{"formula": "amorphous InGaZnO4", "case": "Ga atom (bonded to 4 O; 3.67 Å from the defect) at an O vacancy (charge 0; the missing O was bonded to 1 In and 3 Zn; nearest metals Zn at 1.6 Å, Zn at 1.8 Å, In at 1.9 Å, Zn at 2.5 Å and Ga at 3.3 Å)", "xc": "LAK on r2SCAN geometries", "remark": "such values missed their lab check; a learned potential made the glass", "⁷¹Ga quadrupole coupling C_Q (eQV_zz/h) [MHz]": 12.6}